DFT results

compound	space group	case	theory	substitution energy [eV]
NiCo3Ti2	R-3m, #166	Mo(Ti) defect, sublattice concentration 1/8	r2SCAN	-1.23
A15 Nb3Pt	Pm-3n	Mo substituting for Pt, 1 in 8	r2SCAN	1.16